The (100) facet of monoclinic CASN [P2_1, no. 4] (14.7 Å thick film) was studied in PBEsol, where its theoretical VBM–CBM gap equals 2.50 eV. Experiment gives bulk CaAlSiN3 (orthorhombic, Cmc21) a band gap of 4.91 eV.